Computed values

Task: estimate the PET-OMat-S (machine-learned potential) result for Ag3Ga (space group #221) (-1.6% biaxial strain parallel to (111)).
Answer: E(ε) − E(0) 4.184 meV per atom and direction-averaged in-plane stress σip (positive for tension) -2.408 GPa

Q: What does r²SCAN give for Mg4ZnSe5 (space group #160) (pressurized to 1.5 GPa)?
A: The lowest zone-center optical phonon frequency (negative if imaginary) is 32.96 cm-1, the average electronic part of the relative permittivity is 4.637, the n_avg (long-wavelength limit, mean over directions) is 2.153 and the double refraction (ne − no) is -0.031.

Q: What does r²SCAN give for Ba2SrSeO6 (space group Fm-3m)?
A: The Poisson's ratio from the Hill-averaged bulk and shear moduli is 0.282, the longitudinal acoustic velocity (polycrystalline average) is 5.709 km/s, the polycrystalline shear wave velocity is 3.144 km/s and the elastic-constant Debye temperature TD is 425.4 K.

Q: What does PET-MAD-S 1.6 (machine-learned potential) give for TiTaMoRu3 (space group #156) (remark: doubtful: the cell is unstable against strain in DFT)?
A: The bulk modulus B0 is 191 GPa.

Task: estimate the r²SCAN result for VTa3CN3 (space group #156).
Answer: cell volume per atom 10.4 Å^3/atom

Task: estimate the r²SCAN result for MgB2Se4 (space group #87).
Answer: calculated energy band gap 1.62 eV

Task: estimate the SCAN+rVV10 result for TiMoSi4 (space group #123).
Answer: cell volume per atom 13.6 Å^3/atom

Task: estimate the rVV10 result for Mo4STe7 (space group #156) (uniaxial [0001] strain of -2%).
Answer: E(ε) − E(0) 1.733 meV per atom and tension-positive uniaxial stress -1.143 GPa

Task: estimate the r²SCAN result for CaZnHgF6 (space group Imm2).
Answer: lowest zone-center optical phonon frequency (negative if imaginary) -49.50 cm-1, average electronic part of the relative permittivity 2.711 and n_avg (long-wavelength limit, mean over directions) 1.646

Q: What does PBEsol give for KLiCdO2 (space group #156)?
A: The lowest zone-center optical phonon frequency (negative if imaginary) is 100.0 cm-1.

Q: What does WC give for CdTi2Mo (space group P4/mmm)?
A: The cell volume per atom is 16.8 Å^3/atom.

Task: estimate the r²SCAN result for Cs2InP (space group Amm2).
Answer: calculated energy band gap 0.40 eV

Task: estimate the PBEsol result for ScGaAl2N4 (space group #65).
Answer: calculated Eg^dir 2.221 eV

Task: estimate the PBEsol result for Co4Al3Ge (space group P4/mmm) (-1% biaxial strain in the (001) plane).
Answer: density of states within about 0.2 eV of the Fermi energy 0.494 states/eV per atom, electron spin polarization in an energy window around EF 24.90 %, max. atomic spin moment ms 0.537 μ_B, E(ε) − E(0) 1.719 meV per atom and direction-averaged in-plane stress σip (positive for tension) -2.708 GPa

Task: estimate the r2SCAN0 result for CaBi2ZrO6 (space group R3) (at 4.5 GPa).
Answer: calculated Eg^dir 5.378 eV

Q: What does PET-OMat-S (machine-learned potential) give for BaSrSn (space group #129) (remark: without LO-TO splitting)?
A: The top zone-centre optical mode is 129 cm-1.

Q: What does r2SCAN+D4 give for In5PAsSb3 (space group #160)?
A: The calculated energy band gap is 0.00 eV.

Q: What does PBEsol give for MgHfP2 (space group #166)?
A: The density of states within about 0.4 eV of the Fermi energy is 0.185 states/eV per atom and the highest Γ-point phonon frequency of the simulation cell is 336.3 cm-1.

Task: estimate the r²SCAN result for LaCuAs (space group #194) (same cell size and shape as LaAgAs).
Answer: lowest zone-center optical phonon frequency (negative if imaginary) 78.68 cm-1

Task: estimate the PBEsol+SOC result for Pb2Fe2OS2F2 (space group #139).
Answer: magnetic moment per atom 0.86 μ_B/atom

Task: estimate the HSE06 result for Cd7S2Se3Te2 (space group #160).
Answer: calculated energy band gap 0.79 eV

Q: What does HSE06 give for ZnHg3S4 (space group #121)?
A: The lowest zone-center optical phonon frequency (negative if imaginary) is 32.43 cm-1.

Q: What does SevenNet-l3i5 (machine-learned potential) give for SrRh2B2N (space group #139) (pressurized to 10 GPa)?
A: The cell volume per atom is 12.3 Å^3/atom.

Task: estimate the rMGGAC result for SrVO2 (space group #12).
Answer: magnetic moment per atom 0.00 μ_B/atom